First-principles data

Task: estimate the HSE06-D3(BJ)//r2SCAN+rVV10 result for the reaction O-Zr(OtBu)3* + H2O → O-Zr(OH)(OtBu)2* + tBuOH (co-reactant's ligand exchange; following O-H* + Zr(OtBu)4 → O-Zr(OtBu)3* + tBuOH; the grafted Zr is bonded to two O of the surface) on monoclinic ZrO2(-111) hydroxylated to 4.5 bridging OH/nm² (1.33 nm² cell).
Answer: position of the reacted slab's lowest empty electronic state relative to E_vac after release of any product gas -1.23 eV

Task: estimate the HSE06-D3(BJ)//r2SCAN+rVV10 result for the reaction N-SiH(NH2)2* + NH3 → N-Si(NH2)3* + H2 (co-reactant's ligand exchange; following N-H* + SiH2Cl2 → N-SiH2Cl* + HCl and then N-SiH2Cl* + NH3 → N-SiH2(NH2)* + HCl and then N-SiH2(NH2)* + NH3 → N-SiH(NH2)2* + H2; the grafted Si is bonded to one NH of the surface) on β-Si3N4(0001) terminated with 6.0 NH2 and 6.0 NH groups per nm² (1.50 nm² cell).
Answer: position of the reacted slab's lowest empty electronic state relative to E_vac after release of any product gas -0.91 eV